TiRuAl2 (F-43m) | DFT (LDA) | electron band mass: 0.41 mₑ
HfTi2SiC4 (P3m1) | GLLB-SC | electron band mass: 0.75 mₑ
Ba2AgAs (R-3m, #166) | DFT-PBEsol | electron band mass: 0.27 mₑ
ZnN6 (C2, #5) | DFT-r2SCAN (remark: doubtful) | electron band mass: 1.44 mₑ
AuAlS2 (Pccm, #49) | r2SCAN+D3(BJ) | electron band mass: 0.34 mₑ
NbOCl2Br (C2/m, #12) | r2SCAN+D3(BJ) | electron band mass: 1.20 mₑ
H2HgF4 (C2/m) | rVV10 (remark: doubtful: two programs disagree under rVV10) | electron band mass: 0.63 mₑ
ordered Sn0.5Si0.5O2 (P2/c, #13) | DFT-PBEsol | electron band mass: 0.28 mₑ
ordered Sc0.25In0.5Al0.25N (Cmmm, #65) | TASK | electron band mass: 0.19 mₑ
YHI2 (P63/mmc, #194) | optB88-vdW | electron band mass: 0.77 mₑ
CaPbTi2O6 (Pmm2, #25) | DFT-r2SCAN (remark: doubtful) | electron band mass: 0.97 mₑ
Na2PbCl4 (Cmmm, #65) | DFT-PBEsol (remark: doubtful) | electron band mass: 0.67 mₑ
LiNaSO4 (I-4, #82) | r2SCAN+D3(BJ) | electron band mass: 0.60 mₑ
CaMg3H4As4 (P2, #3) | vdW-DF-cx | electron band mass: 0.17 mₑ
Cs3RbTe2 (P-4m2) | DFT-PBEsol | electron band mass: 0.31 mₑ
tetragonal lanthanum fluoride selenide | SOGGA | electron band mass: 0.41 mₑ
AgAuGa2Se4 (P2/m, #10) | PBEsol+D3 | electron band mass: 0.63 mₑ
B2NP (Pmn21, #31) | DFT (LDA) (remark: doubtful) | electron band mass: 0.67 mₑ
AgScGeS4 (I-4) | SOGGA (remark: doubtful: it relaxed to a cell whose proportions differ from the given one's by over 8%) | electron band mass: 0.93 mₑ
ordered Mg0.25Cd0.25Zn0.5Te (I-42m, #121) | MGGAC | electron band mass: 0.19 mₑ
Ba2SrMn2O8 (R-3m, #166) | HISS | electron band mass: 1.39 mₑ
GeSi9 (R3m) | HSEsol | electron band mass: 0.25 mₑ
In2AlGa3P6 (P1) | DFT-r2SCAN (remark: doubtful) | electron band mass: 0.14 mₑ
MgCd4S5 (I-4) | DFT-r2SCAN | electron band mass: 0.19 mₑ